DFT results

- clean NiAl(110), ordered monolayer of the carboxylic acid C3H6O2 (R-COOH → RCOO* + ½ H2, R = ethyl), packing density 3.46 molecules/nm², 2 per supercell: rev-vdW-DF2 (remark: this kind of calculation missed its lab check; such changes were mostly too negative) change in work function on coating -1.71 eV